Calculated properties

With MS2, we obtain for a sheet of elemental phosphorus a computed smallest direct gap of 1.267 eV.

With HSEsol, we obtain for ordered WSe$_{1.5}$Te$_{0.5}$ (Pmc2$_1$, #26) a computed smallest direct gap of 1.485 eV.